Calculated properties

1. RbKTeSe2 (space group Cm, #8): r2SCAN density 4.02 g/cm³, energy above competing phases 28 meV/atom, cohesive energy 2.74 eV/atom
2. L-SbOF (space group Pnma): r²SCAN+D4 density 5.40 g/cm³, energy above competing phases -8 meV/atom
3. Cr2Se3 (chromium(III) selenide) (space group R-3c, #167): r²SCAN+rVV10 density 5.72 g/cm³, energy above competing phases 13 meV/atom, cohesive energy 3.94 eV/atom; vs expt.: Cr2Se3 (M (monoclinic, I2/m), C2/m): density 5.84 g/cm³ (X-ray density); Cr2Se3 (phase not stated): cohesive energy 3.47 eV per atom (heats of formation)
4. elpasolite Cs2NaScBr6: r²SCAN+rVV10 density 4.08 g/cm³, energy above competing phases -12 meV/atom, cohesive energy 3.61 eV/atom
5. Pb2InTe3 (space group P-3m1, #164): r²SCAN+rVV10 density 7.77 g/cm³, energy above competing phases 49 meV/atom, cohesive energy 3.15 eV/atom, states at Fermi level 0.43 per eV per atom
6. Cs3AsO4 (cesium arsenate) (space group I-42m, #121): r2SCAN density 4.57 g/cm³, energy above competing phases 67 meV/atom, cohesive energy 3.83 eV/atom
7. ZnSiTe3 (space group C2221, #20): r²SCAN+rVV10 density 5.17 g/cm³, energy above competing phases 20 meV/atom, cohesive energy 3.05 eV/atom
8. Pd3In4 (space group P4/mmm, #123): PBEsol density 9.74 g/cm³, states at Fermi level 0.38 per eV per atom
9. ScTa2C2 (space group R-3m, #166): r2SCAN density 10.70 g/cm³, cohesive energy 7.78 eV/atom, states at Fermi level 0.328 per eV per atom
10. Ra3Au2 (space group R-3, #148): r2SCAN density 8.54 g/cm³, energy above competing phases 12 meV/atom, cohesive energy 2.83 eV/atom, states at Fermi level 0.67 per eV per atom
11. SrAu2Si2 (space group I4/mmm, #139): PBEsol density 8.84 g/cm³, states at Fermi level 0.44 per eV per atom
12. ordered In0.25Al0.75Se (space group R3m, #160): r²SCAN+rVV10 density 4.07 g/cm³, energy above competing phases 68 meV/atom, cohesive energy 3.85 eV/atom